Computed values

## monoclinic YNi₄Cu₈ (C2/m), neutral nickel antisite on the copper site (14-fold site), 26-atom cell, chemical potentials of the pure elements
HSE06 results
remark: doubtful: it includes the strain energy of another functional's geometry
energy of formation: 0.13 eV